Simulation summary

Within PBEsol, In$_6$PAs$_5$ (space group P$\bar{4}$m2) is found to have a bulk modulus of 57 GPa.
Within PBEsol, CrAlH6 (space group R-3) is found to have a ΔH$_f$ of 0.1 eV per atom.